AlCoIrMn (space group P4/nmm, No. 129) was studied in hybrid DFT (HSE06), where its density of states within about 0.2 eV of the Fermi level equals 0.401 states/eV per atom, its spin polarisation near the Fermi level equals -27.38 % and its largest spin moment on one atom equals 3.801 μB.